Q: What does LAK ΔSCF on r2SCAN geometries give for a Zn atom (neighbours O at 1.95, 2.02, 2.03 and 2.04 Å; nearest metal Zn at 3.08 Å; 2.2 Å from the defect) at an O vacancy (charge +2; the missing O was bonded to 2 In and 1 Zn; nearest metals Zn at 2.2 Å, In at 2.6 Å, In at 2.6 Å, Zn at 2.9 Å and In at 3.1 Å) in amorphous In-Ga-Zn oxide (In:Ga:Zn = 3:1:2) (remark: not checked against measurements; a learned potential made the glass; without the cell's charged background, about 0.2 eV higher per unit of positive charge)?
A: The Zn 2p BE shift vs. mean Zn BE of the defect-free film is 0.62 eV.

Q: What does r2SCAN ΔSCF give for interstitial H next to interstitial H in zinc-blende ZnS (space group F-43m) (charge 0, atom: Zn with 4 S at 2.32 to 2.34 Å, 4.4 Å from the defect) (remark: such values missed their lab check, which had only other elements)?
A: The Zn 2p core-level shift relative to the perfect crystal is -0.03 eV, the Zn 2p BE shift due to initial-state effects, relative to the perfect lattice is -0.02 eV and the final-state contribution to the Zn 2p core-level shift relative to the perfect crystal is -0.01 eV.

Task: estimate the LAK ΔSCF on r2SCAN geometries result for a metal with a share of the trapped electrons at an O vacancy holding one H (charge -1; with two electrons trapped on metals) in InGaZnO4 (amorphous, quench rate = 3 K/ps) (remark: not checked against measurements; a learned potential made the glass; without the cell's charged background, about 0.2 eV higher per unit of positive charge; most sites may ionize in a larger cell; most sites are probably less stable than at charge +1).
Answer: mean shift in Zn 2p core-electron binding energy (ΔCEBE) across 9 sites where the atom is zinc, measured from that element's average in the defect-free film -0.14 eV, lowest shift in Zn 2p core-electron binding energy (ΔCEBE) among 9 zinc sites, measured from the zinc mean in the defect-free film -0.48 eV and Zn 2p BE shift vs. the defect-free film's Zn mean (highest of 9 sites occupied by Zn) 0.06 eV

Q: What does HSE06 ΔSCF on r2SCAN geometries give for a Zn atom (with a share of the trapped electrons; neighbours O at 1.96, 2.04 and 2.07 Å; nearest metal Zn at 2.36 Å; 3.18 Å from the defect) at interstitial H (charge -1; as a hydroxyl; nearest metals Zn at 2.3 Å, In at 2.5 Å, Ga at 2.8 Å, In at 3.0 Å and Zn at 3.2 Å) in a-InGaZnO (In:Ga:Zn = 5:1:6) (remark: not checked against measurements; a learned potential made the glass; it may ionize in a larger cell; metals trap two of the electrons, and in HSE06 such forms are almost never as stable as charge +1; includes a lasting rearrangement of the glass; without the cell's charged background, about 0.2 eV higher per unit of positive charge)?
A: The Zn 2p BE shift vs. mean Zn BE of the defect-free film is -0.22 eV.

Q: What does HSE06 ΔSCF on r2SCAN geometries give for a Zn atom (neighbours O at 1.98, 2.01, 2.08 and 2.12 Å; H at 1.68 Å; nearest metal Zn at 2.74 Å; 1.68 Å from the defect) at an O vacancy holding one H (charge -1; as H on metal; the missing O was bonded to 1 In, 1 Ga and 1 Zn; nearest metals Ga at 1.5 Å, In at 1.9 Å, Zn at 2.4 Å, Ga at 3.4 Å and Ga at 3.6 Å) in a-InGaZnO (In:Ga:Zn = 2:1:1) (remark: not checked against measurements; a learned potential made the glass; it may ionize in a larger cell; metals trap two of the electrons, and in HSE06 such forms are almost never as stable as charge +1; without the cell's charged background, about 0.2 eV higher per unit of positive charge)?
A: The Zn 2p BE shift vs. mean Zn BE of the defect-free film is -0.34 eV.

Q: What does r2SCAN ΔSCF give for a Zn atom (neighbours O at 1.89, 1.92, 2.04 and 2.06 Å; nearest metal Zn at 2.51 Å; 1.93 Å from the defect) at an O vacancy (charge +2; the missing O was bonded to 1 Ga and 2 Zn; nearest metals Zn at 1.9 Å, Ga at 2.2 Å, Zn at 2.6 Å, Ga at 3.2 Å and Ga at 3.9 Å) in non-crystalline Ga-Zn oxide of metal composition Ga:Zn = 1:2 (remark: not checked against measurements; a learned potential made the glass; includes a lasting rearrangement of the glass; without the cell's charged background, about 0.2 eV higher per unit of positive charge)?
A: The Zn 2p BE shift vs. mean Zn BE of the defect-free film is 0.57 eV.

Q: What does HSE06 ΔSCF give for a Zn atom (bonded to 4 O at 1.92 to 2.08 Å; 3.3 Å from the defect's centre; 1.7 Å into the amorphous InGaZnO4 from the interface) at an O vacancy with added 2 H (charge +4; 1.9 Å into the amorphous InGaZnO4 from the interface) in a stack of amorphous Al2O3 on amorphous InGaZnO4 (remark: atoms' shifts narrowly missed their lab check; one small model of the interface; includes a wider rearrangement of the stack; atoms move off their sites; the passivant doesn't stay bonded at the defect)?
A: The zinc 2p binding energy minus its average over the interior of the amorphous InGaZnO4 lacking the defect is 1.03 eV.

Task: estimate the LAK ΔSCF on r2SCAN geometries result for a Zn atom (neighbours O at 1.97, 1.99, 2.05, 2.09 and 2.43 Å; nearest metal In at 2.91 Å; 3.1 Å from the defect) at an O vacancy (charge +2; the missing O was bonded to 2 In and 1 Zn; nearest metals Zn at 1.5 Å, In at 2.1 Å, Zn at 2.7 Å, In at 2.9 Å and Zn at 3.1 Å) in non-crystalline In-Zn oxide of metal composition In:Zn = 2:1 (remark: not checked against measurements; a learned potential made the glass; without the cell's charged background, about 0.2 eV higher per unit of positive charge).
Answer: Zn 2p BE shift vs. mean Zn BE of the defect-free film -0.14 eV

Q: What does r2SCAN ΔSCF give for a Zn atom (neighbours O at 1.91, 1.94, 2.16 and 2.26 Å; nearest metal Zn at 2.87 Å; 1.75 Å from the defect) at an O vacancy (charge +2; the missing O was bonded to 3 In and 1 Zn; nearest metals Zn at 1.8 Å, In at 2.5 Å, In at 2.7 Å, In at 2.7 Å and Zn at 3.0 Å) in non-crystalline In-Zn oxide of metal composition In:Zn = 1:1 (remark: not checked against measurements; a learned potential made the glass; includes a lasting rearrangement of the glass; without the cell's charged background, about 0.2 eV higher per unit of positive charge)?
A: The Zn 2p BE shift vs. mean Zn BE of the defect-free film is 1.08 eV.

Task: estimate the LAK ΔSCF on r2SCAN geometries result for a Zn atom (neighbours O at 2.03, 2.05, 2.07, 2.09 and 2.19 Å; nearest metal In at 2.85 Å) in a-InGaZnO (In:Ga:Zn = 2:1:3) (defect-free, melt-quenched sample 6) (remark: not checked against measurements; a learned potential made the glass).
Answer: Zn 2p BE shift vs. mean Zn BE of the defect-free film -0.01 eV

Q: What does LAK ΔSCF on r2SCAN geometries give for a Zn atom (neighbours O at 1.98, 2.01, 2.04, 2.12 and 2.22 Å; nearest metal In at 3.06 Å) in a-InGaZnO (In:Ga:Zn = 3:2:1) (defect-free, melt-quenched sample 6) (remark: not checked against measurements; a learned potential made the glass)?
A: The Zn 2p BE shift vs. mean Zn BE of the defect-free film is -0.48 eV.

Task: estimate the LAK ΔSCF on r2SCAN geometries result for a Zn atom (neighbours O at 1.96, 2.05 and 2.08 Å; H at 1.75 Å; nearest metal Zn at 2.86 Å; 1.75 Å from the defect) at an O vacancy holding two H (charge 0; as two H on metals; the missing O was bonded to 3 In and 1 Zn; nearest metals In at 1.7 Å, Zn at 2.3 Å, In at 2.4 Å, In at 2.7 Å and In at 3.6 Å) in non-crystalline In-Zn oxide of metal composition In:Zn = 1:3 (remark: not checked against measurements; a learned potential made the glass).
Answer: Zn 2p BE shift vs. mean Zn BE of the defect-free film 0.18 eV

Task: estimate the r2SCAN ΔSCF result for a Zn atom (with a share of the trapped electrons; neighbours O at 1.94, 1.97 and 2.07 Å; nearest metal Zn at 2.51 Å; 1.54 Å from the defect) at an O vacancy (charge 0; the missing O was bonded to 2 In and 2 Zn; nearest metals Zn at 1.5 Å, Zn at 1.6 Å, In at 2.3 Å, In at 2.6 Å and Zn at 2.9 Å) in amorphous In-Zn oxide (In:Zn = 1:2) (remark: not checked against measurements; a learned potential made the glass).
Answer: Zn 2p BE shift vs. mean Zn BE of the defect-free film 0.28 eV

Task: estimate the r2SCAN ΔSCF result for a Zn atom (neighbours O at 1.93, 1.97, 2.04 and 2.16 Å; nearest metal Zn at 2.68 Å; 3.68 Å from the defect) at interstitial H (charge +1; as a hydroxyl; nearest metals Ga at 2.4 Å, In at 2.6 Å, Ga at 2.7 Å, Zn at 2.9 Å and Ga at 3.2 Å) in amorphous In-Ga-Zn oxide (In:Ga:Zn = 1:3:2) (remark: not checked against measurements; a learned potential made the glass; without the cell's charged background, about 0.2 eV higher per unit of positive charge).
Answer: Zn 2p BE shift vs. mean Zn BE of the defect-free film 0.21 eV

Q: What does LAK ΔSCF on r2SCAN geometries give for a Zn atom (with a share of the trapped electrons; neighbours O at 1.97, 2.00 and 2.05 Å; nearest metal In at 2.55 Å; 1.98 Å from the defect) at an O vacancy with one H 4.0 Å away (charge -1; as H on metal; the missing O was bonded to 4 Zn; the metals nearest to the vacant site are In at 1.9 Å, Zn at 2.0 Å, Zn at 2.0 Å, Zn at 2.0 Å and In at 3.2 Å) in non-crystalline In-Zn oxide of metal composition In:Zn = 1:5 (remark: not checked against measurements; a learned potential made the glass; it may ionize in a larger cell; metals trap two of the electrons, and in HSE06 such forms are almost never as stable as charge +1; without the cell's charged background, about 0.2 eV higher per unit of positive charge)?
A: The Zn 2p BE shift vs. mean Zn BE of the defect-free film is -0.23 eV.

Task: estimate the r2SCAN ΔSCF result for a Zn atom (neighbours O at 1.83, 1.95 and 1.95 Å; nearest metal Zn at 2.76 Å; 3.89 Å from the defect) at an O vacancy (charge +2; the missing O was bonded to 2 Ga and 1 Zn; nearest metals Zn at 2.3 Å, Ga at 2.9 Å, Ga at 2.9 Å, Zn at 3.0 Å and Zn at 3.2 Å) in non-crystalline Ga-Zn oxide of metal composition Ga:Zn = 1:5 (remark: not checked against measurements; a learned potential made the glass; includes a lasting rearrangement of the glass; without the cell's charged background, about 0.2 eV higher per unit of positive charge).
Answer: Zn 2p BE shift vs. mean Zn BE of the defect-free film 0.67 eV

Task: estimate the r2SCAN ΔSCF result for a Zn atom (neighbours O at 1.89, 1.94, 1.96 and 2.06 Å; nearest metal In at 2.97 Å; 2.29 Å from the defect) at interstitial H (charge +1; as a hydroxyl; nearest metals Zn at 2.3 Å, Zn at 2.5 Å, In at 2.6 Å, In at 2.8 Å and In at 2.8 Å) in amorphous In-Ga-Zn oxide (In:Ga:Zn = 3:1:1) (remark: not checked against measurements; a learned potential made the glass; includes a lasting rearrangement of the glass; without the cell's charged background, about 0.2 eV higher per unit of positive charge).
Answer: Zn 2p BE shift vs. mean Zn BE of the defect-free film 0.24 eV

Task: estimate the LAK ΔSCF on r2SCAN geometries result for a Zn atom (neighbours O at 2.08, 2.09, 2.13, 2.27 and 2.33 Å; H at 1.73 Å; nearest metal In at 2.88 Å; 1.73 Å from the defect) at two interstitial H from a split H2 (charge 0; as one H on metal and a hydroxyl; the metals nearest to either H are Zn at 1.7 Å, Zn at 2.0 Å, In at 2.5 Å, In at 2.6 Å and In at 2.6 Å) in a-InGaZnO (In:Ga:Zn = 5:1:3) (remark: not checked against measurements; a learned potential made the glass).
Answer: Zn 2p BE shift vs. mean Zn BE of the defect-free film -0.11 eV

Task: estimate the LAK ΔSCF on r2SCAN geometries result for a random atom in a-InGaZnO (In:Ga:Zn = 1:1:4) (no defects introduced) (remark: not checked against measurements; a learned potential made the glass).
Answer: ΔBE(Zn 2p) relative to the Zn mean in the defect-free film (min of 12 sites) -0.54 eV, ΔBE(Zn 2p) relative to the Zn mean in the defect-free film (max of 12 sites) 0.47 eV, 1σ of the Zn 2p CLS (N = 12 sites) 0.27 eV, Zn 2p ⟨ΔE_b⟩ over the 9 sites with bonds to 4 O (zero at the mean Zn binding energy of the film without defects) 0.00 eV and Zn 2p ⟨ΔE_b⟩ over the 3 sites with bonds to 5 O (zero at the mean Zn binding energy of the film without defects) 0.01 eV

Q: What does HSE06 ΔSCF on r2SCAN geometries give for a Zn atom (neighbours O at 1.88, 1.97, 2.01 and 2.09 Å; nearest metal Zn at 2.83 Å) in a-InGaZnO (In:Ga:Zn = 1:4:1) (defect-free, melt-quenched sample 4) (remark: not checked against measurements; a learned potential made the glass)?
A: The Zn 2p BE shift vs. mean Zn BE of the defect-free film is -0.10 eV.